Simulation summary

Within DFT (PBEsol), NiBiP in Pca21 is found to have a density of 9.293 g/cm³, a mean distance to the nearest neighbour of 2.378 Å, a lattice constant a of 6.004 Å, a lattice constant b of 5.851 Å, a lattice constant c of 6.076 Å and a mean distance from Bi to its 4 nearest neighbours of 2.709 Å.

Within r2SCAN meta-GGA, GePbSi2C3Sn in Pm is found to have a density of 6.369 g/cm³, a mean distance to the nearest neighbour of 2.033 Å, a lattice constant a of 5.103 Å, a lattice constant b of 3.547 Å, a lattice constant c of 7.071 Å and a β of the conventional cell of 91.32 °.